First-principles data

wurtzite AlN (P63mc, hexagonal), H–Hf defect pair (H_i–Hf_Al), charge 0, Cs symmetry, local vibrational mode: the 3rd highest of 3 by HSE06 at r2SCAN's lattice → harmonic frequency 1281 cm⁻¹
α-cristobalite SiO2(101) surface with 4.9 single silanol groups per nm², band of the O-H stretch of hydrogen-bonded OH bonded to Si (mixed with the O-H stretch of weakly hydrogen-bonded OH bonded to Hf and Si; one mode per cell) at the reacting site after the step O-HfCl3* + Me2NNH2 → O-HfCl2(NHNMe2)* + HCl (earlier: HfCl4 binds at O-H and loses Cl as HCl), 1.6 nm² cell by rev-vdW-DF2 (remark: such values missed their lab check in r2SCAN+rVV10; the product may have lower forms) → harmonic vibrational frequency 3496 cm⁻¹
Ru(0001)-(2×2)-O (hcp hollow, 1/4 ML), band of the skeletal bend at C bonded to three C and Pt (mixed with the skeletal bend at CH bonded to two C and Pt; the higher in wavenumber of 2 such; one mode per cell) at the reacting site after the step Pt(MeCp)Me3 → Pt(MeCp)Me2* + Me*, 1.0 nm² cell by rev-vdW-DF2 (remark: such values missed their lab check in r2SCAN+rVV10; the product may have lower forms) → harmonic vibrational frequency 545 cm⁻¹
amorphous InGaZnO4 with 6.9 OH/nm², band of the O-H stretch of hydrogen-bonded OH bonded to Ga and In (the lower in wavenumber of 2 such; one mode per cell) at the reacting site after the step O-H* + WF6 → O-WF5* + HF, 1.2 nm² cell by rev-vdW-DF2 (remark: such values missed their lab check in r2SCAN+rVV10; one small patch, and a learned potential made the glass; the product may have lower forms) → harmonic vibrational frequency 3101 cm⁻¹
otherwise H-terminated Si(110), band of the Si-H stretch of SiH bonded to three Si (the higher in wavenumber of 2 such; one mode per cell) at the reacting site after the step SiH3CH3(g) → SiH3* + CH3* (at two bonded surface atoms (bare Si and bare Si)), 1.3 nm² cell by rev-vdW-DF2 (remark: the product may have lower forms) → harmonic vibrational frequency 2105 cm⁻¹
β-Si3N4(0001) with 6.0 OH and 6.0 NH per nm², band of the antisymmetric Si-N stretch of NH bonded to two Si (mixed with the bend of OH bonded to Si; one mode per cell) at the reacting site after the step O-H* + HfCl4 → O-HfCl3* + HCl, 1.5 nm² cell by rev-vdW-DF2 (remark: such values missed their lab check in r2SCAN+rVV10; the product may have lower forms) → harmonic vibrational frequency 937 cm⁻¹
polar orthorhombic HfO2 (Pca21, orthorhombic), Si–Si defect pair (Si_Hf–Si_Hf), charge -2, C1 symmetry, local vibrational mode: the 3rd highest of 7 by PBEsol at r2SCAN's lattice (remark: its lab check passed, but had no case like this) → harmonic frequency 858 cm⁻¹
bare Mo(110), band of the Ti-Cl stretch of Cl bonded to Mo and Ti (one mode per cell) at the reacting site before the step TiCl2* → TiCl* + Cl* (earlier: TiCl4 dissociates at its bond to Cl, then the fragment gives Cl to the face), 1.1 nm² cell by DFT-PBEsol (remark: such values missed their lab check in r2SCAN+rVV10) → harmonic vibrational frequency 361 cm⁻¹
wurtzite GaN (P63mc, hexagonal), Sc–F defect pair (Sc_Ga–F_N), charge +2, Cs symmetry, local vibrational mode: the only one, mainly a stretch of Sc-F, in a phonon gap by RPBE at r2SCAN's lattice (remark: its lab check passed, but had no case like this) → harmonic frequency 420 cm⁻¹
diamond-cubic Ge (Fd-3m), N on Ge's site next to Si on Ge's site, at the measured lattice, charge -1, Cs symmetry, local vibrational mode: the 4th highest of 5 by DFT-r2SCAN → harmonic frequency 335 cm⁻¹, harmonic LVM frequency ω with ³⁰Si instead of ²⁸Si as the defect Si atom 329 cm⁻¹, ν̃_harm (¹⁴N → ¹⁵N at the defect's N) 333 cm⁻¹
(0001)-oriented α-Al2O3 with a hydroxylated surface (15.3 bridging OH sites/nm²), band of the scissor of CH2 bonded to two C (one mode per cell) at the reacting site after the step O-H* + Ru(EtCp)2 → O-Ru(EtCp)* + EtCpH, 1.4 nm² cell by r2SCAN+rVV10 (remark: such values missed their lab check in r2SCAN+rVV10; the product may have lower forms) → harmonic vibrational frequency 1455 cm⁻¹